{"formula": "gas-phase dissociative electron attachment e⁻ + SiMeEt → SiMe + C2H5⁻", "xc": "r²SCAN-D4//ωB97X-D3(BJ)", "remark": "not checked against measurements", "thermodynamic threshold energy at 0 K [eV]": 3.15}
{"formula": "amorphous SiO2 with 4.1 OH per nm²", "case": "N,N-dimethylaniline adsorbed, 1.45 nm² cell, gas at 10 Pa", "xc": "transition-state theory on optB88-vdW//r²SCAN+rVV10", "remark": "not checked against measurements; one patch of a glass that a learned potential made; the slab has a lower form", "lg θ_eq for molecular adsorption at 250 °C, with no reactions considered": -1.7}
{"formula": "NH2/NH-terminated amorphous Si3N4 (4.3 NH2/nm², 4.3 NH/nm²)", "case": "reaction RuCpEt(CO)2 → RuC9H10O2* (in which the surface's Si-N bond parts; RuCpEt(CO)2 = dicarbonyl(cyclopentadienyl)(ethyl)ruthenium) at a full inhibitor layer of acetylacetone (enol) (bound by Hacac + NH2* → C5H7O2* + NH3; 3.4 per nm²), less one molecule per cell,, 1.16 nm² supercell, gas pressure 10 Pa", "xc": "transition-state theory on optB88-vdW//r²SCAN+rVV10", "remark": "not checked against measurements; its edge-sharing tetrahedra may be unusually reactive; one patch of a glass that a learned potential made; the product can fall back, so it assumes a further step that takes 1 s; the slab has a lower form; with estimated vibrations", "log10 of the net rate per site in s⁻¹ at 150 °C, ignoring competing reactions": -23.0, "log10 of the net rate per site in s⁻¹ at 250 °C, ignoring competing reactions": -21.5, "log10 of the net rate per site in s⁻¹ at 350 °C, ignoring competing reactions": -20.6}
{"formula": "amorphous indium gallium zinc oxide with an atomic ratio of In:Ga:Zn = 2:3:1", "case": "O atom (bonded to 2 Ga and 1 Zn; 3.14 Å from the defect) at an O vacancy holding one H (charge +1; as H on metal; the missing O was bonded to 1 In and 2 Ga; nearest metals Ga at 2.0 Å, In at 2.0 Å, Ga at 2.4 Å, Ga at 3.5 Å and Zn at 3.5 Å)", "xc": "LAK on r²SCAN geometries", "remark": "such values missed their lab check; a learned potential made the glass", "¹⁷O QCC (C_Q) [MHz]": 5.13}
{"formula": "CH2C(O)CHC(CH)O on the (211) surface of rhodium", "xc": "rev-vdW-DF2", "remark": "this method missed its lab check", "formation energy E_f with respect to gaseous CH4, H2O and H2 [eV]": 4.75}
{"formula": "(111)-oriented HfSi surface", "sg": "Pnma, #62", "case": "outer planes as cut: Si/Hf/Si/Si at depths of 0.0/0.1/0.8/1.2 Å, axes: 6.9 × 3.8 × 5.2 Å", "xc": "RPBE//rev-vdW-DF2", "remark": "not checked against measurements", "WF [eV]": 4.02}
{"formula": "the reaction O2* → 2 O* on Ru(0001) precovered with 2.5 acac per nm²", "case": "1.59 nm² cell, acac: acetylacetonate", "xc": "rev-vdW-DF2", "remark": "not checked against measurements; an adsorbed state may be short-lived", "ΔE of reaction with adsorbates at infinite separation [eV]": -3.35}
{"formula": "wurtzite BeO", "case": "N_{O}, zero charge, 1 unpaired e⁻, directional avg.", "xc": "PBEsol (partly with r²SCAN force constants) + T-matrix and Boltzmann transport", "remark": "the same calculation in r2SCAN missed its lab check; leaves out scattering by the defect's spin or reorientation", "defect concentration n_d that lowers κ_L by 10% at room temperature [cm⁻³]": 6.8e+18, "defect concentration n_d that lowers κ_L by 50% at room temperature [cm⁻³]": 1.1e+20}
{"formula": "vitreous HfO2", "case": "reaction Hf-O + CH3OH → Hf-OCH3 + H-O of one molecule with one Hf-O bond, attack at the Hf of one HfO7 unit, on a typical 2.17 Å bond whose leaving O is shared by 4 Hf at 101°, 106° and 130° to it", "xc": "r²SCAN+rVV10", "remark": "barely checked against measurements; a learned potential made the glass; probably about 0.2 eV too low, to judge by coupled cluster on molecules; the search is unsure in glasses with a metal; the attacked bond doesn't fully break; a higher saddle may lie on the way", "ΔE‡ (relative to the separated gas molecule and glass) [eV]": 3.25}
{"formula": "gas-phase dissociative electron attachment e⁻ + Ti(SiH3)(OMe)3 → Ti(SiH3)(OMe)2 + OCH3⁻", "xc": "PBE0-D3(BJ)//ωB97X-D3(BJ)", "remark": "not checked against measurements", "thermodynamic threshold energy at 0 K [eV]": 2.82}
{"formula": "amorphous InGaZnO4", "case": "reaction In-O + H2O → In-OH + H-O of one molecule with one In-O bond, at one 2.09 Å bond picked as typical, with the attacked In bonded to 5 O, and the leaving O to 1 Ga, 1 Zn and 1 In at angles of 102° and 137° to the bond", "xc": "transition-state theory on r²SCAN+rVV10", "remark": "not checked against measurements; a learned potential made the glass; other bonds change too; includes the molecule's move from another atom, where it may react more easily; rough, as the saddle's unstable mode wasn't resolved; the attacked bond doesn't fully break; no tunnelling or back reaction", "log10 of the pre-exponential factor in s⁻¹ at 25 °C, including the zero-point contribution": 13.0, "log10 of the pre-exponential factor in s⁻¹ at 400 °C, including the zero-point contribution": 13.1, "log10 of the pre-exponential factor in s⁻¹ at 900 °C, including the zero-point contribution": 13.2}
{"formula": "the gas-phase reaction GeH2(py) → GeH2 + pyridine", "case": "py: pyridine", "xc": "a collision-limit estimate on r²SCAN-D4//PBE0-D3(BJ)", "remark": "not checked against measurements", "upper-limit estimate of log10(k_∞ / s⁻¹) at T = 200 °C": 4.1, "upper-limit estimate of log10(k_∞ / s⁻¹) at T = 300 °C": 6.3, "upper-limit estimate of log10(k_∞ / s⁻¹) at T = 400 °C": 7.9}